Simulation summary

PBEsol on r2SCAN+rVV10 geometries run on t-ZrO2 (112) slab in vacuum (P42/nmc, 8 cation layers), indices for (a, b, c) = (3.6, 3.6, 5.2) Å, 5 H2O(ads) per 37 Å² on each side (remark: the same calculation in r2SCAN+rVV10 missed its lab check; the bare film is only metastable; it may have no barrier to the lower form; only metastable) finished: E_ads per H2O on the clean slab (negative if exothermic) = -1.104 eV